Formula & Symmetry & Method & Average distance from the Mg site to its 4 nearest neighbors [angstrom] \\
\hline
monoclinic ordered PbMg$_{0.5}$Zn$_{0.5}$Se$_2$ & Pm & r²SCAN & 2.570 \\
monoclinic MgAg$_2$SiS$_2$Se$_2$ & C2 & r²SCAN & 2.541 \\
monoclinic ordered Cd$_{0.75}$Mg$_{0.25}$S$_{0.5}$Te$_{0.5}$ & Pm & HSE & 2.661 \\
MgHg2S2Se & C2 & r²SCAN+rVV10 & 2.501 \\
monoclinic Mg$_6$S$_3$SeTe$_2$ & Cm & GGA-PBEsol & 2.585 \\
monoclinic ordered Cd$_{0.2}$Mg$_{0.8}$Se$_{0.6}$Te$_{0.4}$ & Cm & r²SCAN & 2.653 \\
MgCd3SeTe3 & Cm & HSE & 2.750 \\
monoclinic SnMgCu$_2$S$_2$Se$_2$ & C2 & r²SCAN & 2.516 \\
monoclinic ordered Mg$_{0.5}$Zn$_{0.5}$Te & Pm & r²SCAN & 2.782 \\
monoclinic MoMgO$_4$ & C2/c & rVV10 & 2.068 \\
monoclinic ordered Mg$_{0.1}$Cd$_{0.3}$Zn$_{0.6}$S & Pm & HSE & 2.423 \\
monoclinic Mg$_3$AsCl$_3$ & Pm & r²SCAN & 2.483 \\